Simulation summary

When an Al interstitial defect (Al_i) in anatase (TiO2) (lowest-energy state along the hop path) is calculated with r2SCAN (remark: not checked against measurements), the relaxation volume (charge +3, Fermi level at the valence band top) is 10.5 Å³ and the relaxation volume (charge +3, Fermi level at the conduction band bottom) is 8.8 Å³. When the etch reaction LaCl3(s) + 2 iPrOH(g) → LaCl(OiPr)2(g) + 2 HCl(g) of bulk LaCl3 in P63/m is calculated with HSE06-D3(BJ)//r²SCAN+rVV10 (remark: only r2SCAN+rVV10 has a lab check's verdict), the overall reaction energy per atom removed is 4.69 eV. When the reaction OH* + Hacac → acac* + H2O (Hacac = acetylacetone (enol)) on TiN(111), with a full layer of O in the places of the next N, and H on one O in three (0.93 nm² cell) is calculated with rev-vdW-DF2//r²SCAN+rVV10 (remark: r2SCAN+rVV10 missed its lab check on barriers; a higher saddle may lie on the way), the activation barrier (from the adsorbed state) is 3.01 eV and the transition-state energy (relative to the separated reactants) is 2.06 eV. We ran HISS on non-defect Si–Si bond near the interface of Si(001) covered by SiO2 (0.2 Å into the amorphous SiO2 from interface 2, total charge +1, reaction: Si-H-Si → Si-Si + H on a nearby anion) (remark: one path at one site in one model; the products have a lower arrangement; not checked against measurements) and found that its reverse barrier is 1.42 eV and its reaction energy (final less initial state) is 0.38 eV. When the gas-phase dissociation GaH(NMe2)⁻ → GaH⁻ + NMe2 is calculated with ωB97M-V//ωB97X-D3(BJ) (remark: not checked against measurements), the dissociation energy at 0 K is 2.85 eV. When an O atom (bonded to H and O, and to Ta of the surface) of intact adsorbed H2O2 on bare cubic TaN(100), distorted (coverage 0.65 per nm²) is calculated with PBEsol ΔSCF on r²SCAN+rVV10 geometries (remark: not checked against measurements; the thin slab distorts; the surface is metastable, as it has a lower form; the slab is probably too thin, so it may be 0.4 eV off; at best metastable, as a reacted form is lower), the core-level O 1s binding-energy shift (relative to O bonded to H and O in gaseous H2O2, after adding the adsorbate-free surface's work function) is -3.75 eV. We ran scalar-relativistic ωB97M-V on the Ar–Te pair (neutral atoms, isolated) (lowest state identified, atoms colliding head-on, vs. initial relative kinetic energy) (remark: not checked against measurements) and found that its distance of closest approach (at 1 eV) is 2.564 Å, its distance of closest approach (at 3 eV) is 2.071 Å, its distance of closest approach (at 10 eV) is 1.737 Å, its distance of closest approach (at 30 eV) is 1.456 Å, its distance of closest approach (at 100 eV) is 1.143 Å and its distance of closest approach (at 300 eV) is 0.853 Å. When an O atom (bonded to 3 In and 1 Zn; 3.80 Å from the defect) at an O vacancy holding one H (charge -1; as H on metal; the missing O was bonded to 4 In; nearest metals In at 1.9 Å, In at 2.0 Å, In at 2.5 Å, In at 2.7 Å and Ga at 3.6 Å) in reduced-density amorphous InGaZnO4 (ρ = 5.53 g cm⁻³) is calculated with HSE06 on r²SCAN geometries (remark: such values missed their lab check; a learned potential made the glass; metals trap two of the electrons, and in HSE06 such forms are almost never as stable as charge +1; includes a lasting rearrangement of the glass), the quadrupole coupling C_Q of ¹⁷O is -1.47 MHz. When polar orthorhombic (Pca21) HfO2 with Ti on 6.25% of the cation sites ((001) film at -3% biaxial strain, one quasi-random Hf30Ti2O64 cell, single domain, axis 1 the long one and 3 along the polarization as counted from fluorite) is calculated with PBEsol (remark: not checked against measurements), the elastic constant C11 is 486 GPa, the elastic constant C22 is 403 GPa, the elastic constant C33 is 431 GPa, the elastic constant C23 is 164 GPa, the elastic constant C13 is 153 GPa and the elastic constant C12 is 220 GPa. When Al(N(CH3)2)2Br adsorbed on Al-terminated Al3Ta(110) is calculated with detailed balance with unit sticking on RPBE//rev-vdW-DF2 (remark: the same calculation in rev-vdW-DF2 missed its lab check on binding energies), the log10 of the desorption rate constant in s⁻¹ (200 °C) is 4.2, the log10 of the desorption rate constant in s⁻¹ (300 °C) is 6.9 and the log10 of the desorption rate constant in s⁻¹ (400 °C) is 8.8. When an O atom (bonded to H and C, and to Ru of the surface; donating an H bond to O) of intact adsorbed MeOH on (2×2)-O/Ru(0001) (0.25 ML, hcp hollow) (adsorption density 0.99 nm⁻²) is calculated with r²SCAN+rVV10, the bond length O-H is 0.97 Å, the bond length O-C is 1.44 Å, the bond length O-Ru (to the surface) is 2.22 Å, the hydrogen-bond length from H to its acceptor (donated to O) is 2.17 Å and the height above the adsorbate-free surface's top heavy atom is 1.0 Å. When a Zn atom (bonded to 4 O; 3.55 Å from the defect) at an O vacancy holding one H (charge -1; as H on metal; the missing O was bonded to 1 In and 2 Zn; nearest metals Zn at 1.9 Å, Zn at 2.2 Å, In at 2.4 Å, In at 2.8 Å and Zn at 3.1 Å) in amorphous oxide with a metal composition of In:Ga:Zn = 2:1:3 is calculated with r2SCAN (remark: not checked against measurements; a learned potential made the glass; it may ionize in a larger cell; metals trap two of the electrons, and in HSE06 such forms are almost never as stable as charge +1; without the cell's charged background, about 0.2 eV higher per unit of positive charge; with the core hole its sign may differ), the initial-state Zn 1s binding-energy shift (relative to its element's mean in the defect-free film) is 0.04 eV and the initial-state Zn 1s binding-energy shift (relative to the same atom without the defect) is -0.08 eV. When the Si-H pair (Si_Hf–H_i) in monoclinic HfO2 (charge -1, C1 symmetry, local vibrational mode: the 3rd highest of 6) is calculated with r2SCAN (remark: its lab check passed, but had no case like this), the harmonic wavenumber is 948 cm-1 and the harmonic wavenumber (³⁰Si in place of ²⁸Si at the defect's Si) is 945 cm-1. We ran r²SCAN-D4//ωB97X-D3(BJ) on the gas-phase ion-pair formation e⁻ + HfCl3(OMe) → HfCl2(OMe)⁺ + Cl⁻ + e⁻ (remark: not checked against measurements) and found that its thermochemical threshold energy at 0 K is 8.85 eV. When La2BiN in P4/nmm, no. 129 (r2SCAN lattice parameters and atomic positions) is calculated with LAK + Boltzmann transport with a constant mean free path (remark: the same calculation in r2SCAN missed its lab check; without dispersion, so weakly bound layers or chains may lie too far apart; its Fermi surface is small, so slight doping could change this greatly; it has a gap, or nearly one, in some functional, so may be no metal), the apparent carrier density from the size of the mean Hall coefficient at 295 K is 0.0291 ×10²² cm⁻³ and the Hall mobility at 295 K per nm of mean free path is 4.05 cm²/(V s). When the Ti–Xe pair (neutral atoms, isolated) (lowest electronic state found, classical scattering, repulsive part of the potential, Ti projectile on a stationary Xe target, lab-frame energy) is calculated with scalar-relativistic r²SCAN (remark: not checked against measurements), the nuclear stopping cross section (at 136 eV) is 266 eV Å², the nuclear stopping cross section (at 409 eV) is 476 eV Å², the nuclear stopping cross section (at 1365 eV) is 799 eV Å² and the nuclear stopping cross section (at 4094 eV) is 1220 eV Å².